Simulation summary

At the LAK level, orthorhombic ordered CaPb2TeSe1.5S0.5 in #47 shows an average volume per atom of 31.6 Å³ per atom.
At the r2SCAN level, orthorhombic HfWTi2O8 (hafnium tungsten titanium oxide) in #65 shows a formation energy from the elements of -3.04 eV per atom.
At the rVV10 level, monoclinic ordered HfSe1.75S0.25 in #6 shows a bulk modulus K of 35 GPa.
According to r²SCAN+SOC, Cu_Au in tetragonal intermetallic PdAuSn in #107 (1 in 9) has a DOS within ~0.4 eV of EF of 0.352 states/eV per atom.
According to PBEsol, a (11-20)-oriented rhombohedral ordered Ga0.8Al0.2As0.6Sb0.4 surface in #160 (6.2 Å film) has an ionization energy of 4.92 eV.
According to LDA, a sheet of Hf2Ta2S3Se5 in Pm (1 layer) has a DOS within ~0.2 eV of EF of 0.436 states/eV per atom.
At the PBEsol level, neutral V_O (next to 1 Ca and 1 Sn) in trigonal Ba3CaSn2O9 (barium calcium tin oxide) in #164 (30-atom cell, from the pure elements) shows a ΔEf of -0.34 eV.
At the PBEsol level, orthorhombic intermetallic Pd13Cu3 in #38 shows a DOS within ~0.4 eV of EF of 1.435 states/eV per atom.
According to HSE06, the (101) surface of Ta4NbW in P4/mmm (9.3 Å film) has a theoretical band gap of 0.00 eV.
At the r2SCAN level, a (11-20)-oriented trigonal PbRuTeO6 surface in #149 (10.5 Å film) shows a largest on-site spin moment of 1.478 Bohr magnetons.
According to PBEsol+DMFT, InNiO3 in Pnma has a maximum long-time d-shell magnetic moment in the paramagnetic phase of 0.696 Bohr magnetons, a largest unscreened (instantaneous) d-shell local moment of 1.393 Bohr magnetons and an effective mass enhancement of 2.819.
At the PBEsol level, a (10-10) film of Hf3RhCo2Al3 (about 12 Å thick (on the ordered crystal's own axes), with Nb for the outermost Hf) shows an avg. NN distance rNN of 2.506 angstrom, a thickness t measured between outermost atomic centres of 10.25 angstrom and a distance from a substituted site to the nearest host atom in the film of 2.394 angstrom.